First-principles data

solid Li4Na4(OtBu)8 (P21 molecular crystal, primitive cell of 4 formula units) was studied in rev-vdW-DF2, where its shortest intermolecular C···H distance equals 2.80 Å, its closest approach of carbon atoms in different molecules equals 3.64 Å and its shortest intermolecular Na···C distance equals 4.34 Å.